Calculated properties

GaInAlAsP₂ (C222₁); r2SCAN meta-GGA; ΔEf: -0.51 eV atom⁻¹
SbSF (Pnma); HSE06+D3(BJ); volume: 18.0 A^3/atom
hexagonal Sc3In (P63/mmc); OFR2; ΔEf: -0.32 eV atom⁻¹
full-Heusler AuBa₂Sb; r2SCAN meta-GGA; volume: 35.3 A^3/atom
MoCoF₆ (R3̄); r2SCAN meta-GGA (remark: not the ground state); ΔEf: -2.46 eV atom⁻¹
ZnNb₂C (P6₃/mmc), ε_biax = +2% in the (101̄0) plane, all other strains zero; HSE06 hybrid DFT; lowest optical phonon frequency at Γ (imaginary shown as negative): 64.72 cm^-1
Ga₂MgO₄ (Cmcm); r2SCAN+D4; me*: 0.29 m₀
SnLi₂K₂Se₄ (C2/m); DFT (PBEsol) (remark: without LO-TO splitting); highest-frequency Γ mode without LO–TO splitting: 427 cm^-1
Rb₂SeCl₄Br₂ (I4/mmm); DFT (PBEsol); ΔEf: -1.17 eV atom⁻¹
ordered Zr₀.₅Ti₀.₅Si₂ (Amm2); r2SCAN meta-GGA; intrinsic resistivity at 300 K: 22.0 micro-ohm cm
half-Heusler TiCoSb (F-43m); rSCAN; calculated Eg: 1.18 eV
BeCdZn2Se4 (R3m), on the lattice of BeCdZn2S4; r2SCAN meta-GGA (remark: without LO-TO splitting); highest-frequency Γ mode without LO–TO splitting: 603 cm^-1
Ga₂Mg₂S₂Se₃ (P3̄m1); DD-RSH-CAM; calculated Eg: 2.14 eV
InHg₂CuSe₄ (I4̄), -0.5% (001) biaxial strain; HSE06 hybrid DFT; calculated Eg: 0.29 eV
HfTi2Hg3 (P4/mmm); PET-OMat-S (machine-learned potential); compression modulus: 107 GPa
ScCsS₂ (R3̄m); PET-MAD-S 1.6 (machine-learned potential); ΔEf: -2.01 eV atom⁻¹
BaVAsO6 (P312); PBEsol+U; me*: 1.01 m₀
CoPtSi₂ (P2₁); MACE-MPA-0 (machine-learned potential); volume: 12.7 A^3/atom
ZrZn₂N₂ (P3̄m1), at the lattice parameters of Mg₂ZrN₂; r2SCAN meta-GGA; lowest optical phonon frequency at Γ (imaginary shown as negative): -45.87 cm^-1
Ru₂YGeSi (I4mm), +2% (001) biaxial strain; r2SCAN meta-GGA; volume: 17.5 A^3/atom
Al₂S₂ClBr (Cm); r2SCAN+D3(BJ); volume: 25.0 A^3/atom
NbCa₃N₃ (Cmcm); DFT (PBEsol); hole effective mass (harmonic mean over directions): 0.496 m₀; G_VRH: 46.64 GPa; Hill Young's modulus EH: 118.4 GPa; ν_VRH: 0.269; isotropic aggregate VP: 6.373 km/s
Pt₆TiMg (P4/mmm); DFT (PBEsol) (remark: without LO-TO splitting); highest-frequency Γ mode without LO–TO splitting: 296 cm^-1
FeGa2Si (P63/mmc), on the lattice of FeAl2Si; HSE06 hybrid DFT; calculated Eg: 0.00 eV